DFT results

Calculations on Sc2Pt3Si2 [Pbam] with r²SCAN yield an E_form of -1.29 eV atom⁻¹.
With PBEsol, we obtain for rhodium at a substitutional site (16-fold site) in Co [Fd-3m] (1 out of 24) a cell length a of 6.422 Å, a mean distance between the dopant and its 16 nearest neighbours of 2.714 Å and a relative change in mean atomic volume of 0.878 %.
With SevenNet-0 (machine-learned potential), we obtain for LuAsS4 [I41/amd] an elastic modulus C44 of 15.71 GPa, a maximum zone-centre vibrational frequency of the computational cell of 373.6 cm-1, a Poisson's ratio from the Hill-averaged bulk and shear moduli of 0.331, a longitudinal sound velocity vl (polycrystalline) of 3.828 km s⁻¹, an aggregate shear-wave velocity VS of 1.925 km s⁻¹ and a ΘD (elastic) of 221.0 K.
With PET-OMat-S (machine-learned potential), we obtain for ScZn2 [I41/amd] an elastic modulus C44 of 32.53 GPa.
With PBEsol, we obtain for InGa2AlP2N2 [Pm] a mean N–neighbor distance (4 nearest neighbors) of 2.034 Å and a mean P–neighbor distance (4 nearest neighbors) of 2.379 Å.
Calculations on Si4Ge3C [P-43m] with rSCAN yield a near-Fermi-level density of states (DOS, window half-width ≈ 0.4 eV) of 0.059 states/eV per atom.
Calculations on In6AsP2Sb3 [P31m] with PET-OMAD-S (machine-learned potential) yield a bulk modulus K of 49 GPa.
With RPBE+D3, we obtain for a sheet of GeSSe [P3m1] (2L) (remark: doubtful) a work function φ of 5.42 eV.
Calculations on a (111) slab of L12 ScPd3 (film 9.1 angstroms in thickness) with PBE yield a work function φ of 4.40 eV.
With r²SCAN, we obtain for a neutral bismuth antisite on the titanium site (6-fold site) in NaBiTi2O6 [R3] (vs. pure elements, 40 atoms/cell) a ΔEf of 8.22 eV.
Calculations on antiperovskite Sr3SnO [Pm-3m] with PBE+D3(BJ) yield a volume of 26.8 A^3/atom.
Calculations on Mo3S4Se2 [Cm] with MACE-MPA-0+D3(BJ) (machine-learned potential) yield a volume of 18.5 A^3/atom.